compound & case & theory & largest harmonic vibrational wave number ν̃ [cm-1] \\
\hline
[V(C₂H₄O₂)(OH)(H₂O)₄]²⁺ in aqueous solution & octahedral, triplet, ligand bound by 1 carboxyl O, protonated at carboxyl O; ligand, in any protonation state: acetate & B3LYP-D4/C-PCM with no outer waters & 3820 \\
[Hg(C₃H₂O₄)(OH)(H₂O)]⁻ anion in water & T-shaped, singlet, ligand bound by 1 carboxyl O; ligand, in any protonation state: malonate & B3LYP-D4/C-PCM with no outer waters & 3819 \\
Mo(C₂O₄)(H₂O)₄⁺ (aq) & octahedral, quartet, ligand bound by 2 carboxyl O; ligand, in any protonation state: oxalate & B3LYP-D4/C-PCM with no outer waters & 3797 \\
[TaO(C₆H₈N₃O₂)(OH)₂] (solvent: water) & distorted octahedral, singlet, ligand bound by 1 amine N, 1 carboxyl O and 1 ring N, protonated at ring N; ligand, in any protonation state: L-histidinate & B3LYP-D4/C-PCM with no outer waters & 3820 \\